near-interface interstitial H atom in the pseudomorphic In0.5Ga0.5P-on-GaAs(001) stack, 4.2 Å into GaAs from interface 1, bonded to 1 As + 1 Ga at charge +1 and to 1 Ga at charge -1
functional: TASK
remark: one site in one model; its depth differs with its charge; the same calculation in HSE06 missed its lab check
thermodynamic charge-state transition energy (+1/-1) from the valence band top of GaAs: 0.77 eV

activated complex of the gas-phase reaction in which Si2Cl6 silylates HfCl4 to yield Hf(SiCl3)Cl3 and SiCl4, singlet reaction channel
functional: ωB97X-D3(BJ)
bond-forming Si···Cl distance: 2.10 Å
Mayer bond order between the bond-forming Si and Cl atoms: 1.00